* Ga3Pt4YSr2 in #115: DFT-r2SCAN EFG V_zz (Sr) 2.62 ×10²¹ V/m², η_Q(Sr) 0.25, Sr quadrupolar coupling constant C_Q (absolute value) 19.3 MHz, max. NQR freq. (Sr) 3.20 MHz, EFG V_zz (Y) 6.08 ×10²¹ V/m², η_Q(Y) 0.00
* Ir2CoY8 in #12: DFT-r2SCAN average volume of yttrium atoms by Bader partitioning 23.4 Å³, average volume of cobalt atoms by Bader partitioning 38.6 Å³, average volume of iridium atoms by Bader partitioning 42.8 Å³
* C16H14S2 in #2: r2SCAN+rVV10 shifted to the HSE06 gap refractive index extrapolated to infinite wavelength 1.81, optical dielectric constant 3.27, 589 nm refractive index 1.84, long-wavelength Δn 0.109, optical birefringence at 589 nm 0.123, V_d 41
* InLiCl4 in #12: DFT-r2SCAN r2SCAN band gap before spin-orbit correction 3.75 eV